Simulation summary

HSEsol predicts that GaHTe2 (space group Cc) has a formation energy of -0.16 eV/atom.
r2SCAN gives Be2CoO3 (space group #36) a density of 4.22 g/cm³, an energy above competing phases of 63 meV/atom and a cohesive energy of 5.79 eV/atom.
HSE06 predicts that Ba2HgWO6 (space group #87) has a computed band gap of 3.41 eV.
r2SCAN gives Y2MgS2F4 (space group #107) a computed least direct gap of 3.77 eV.